DFT results

r²SCAN+rVV10 run on Si(111)–OH at 100% coverage of the Si atop sites, band of the bend of OH bonded to Si (mixed with the motion of the slab's own bonds; 9 modes per cell), lateral cell size 1.2 nm² (remark: not checked against measurements; this method's intensities are noisy on Si and Ge, and weak ones by twofold or more; an idealized termination) finished: IR intensity per cell with the field normal to the surface = 320 km/mol
GGA-PBEsol run on low-cristobalite SiO2(101) (NH2 coverage: 4.9 nm⁻²), band of the N-H stretch of weakly hydrogen-bonded NH2 bonded to Hf and Si (one mode per cell) at the reacting site after the step N-H* + Hf(NEtMe)4 → N-Hf(NEtMe)3* + HNEtMe, lateral cell size 1.6 nm² (remark: not checked against measurements; one of several forms of this termination; the product may have lower forms) finished: IR intensity per cell with the field normal to the surface = 0.7 km/mol